formula  space group  case  method  remark  ΔE_sub [eV]
Au5Sn  R32  Pd substituting for Sn, 1 in 4  DFT (LDA)  doubtful: it includes the strain energy of another functional's geometry  0.40
RaB2SnO6  R-3  phosphorus atom occupying an oxygen lattice site (P_O), on 1 of 18 sublattice sites  r²SCAN+D3(BJ)  doubtful: it includes the strain energy of another functional's geometry  6.39